- indium gallium phosphide InGa₆P₇ in R3m, -2% (0001) biaxial strain: r²SCAN+rVV10 energy relative to the unstrained cell 10.59 meV/atom, mean in-plane stress, positive in tension -4.203 GPa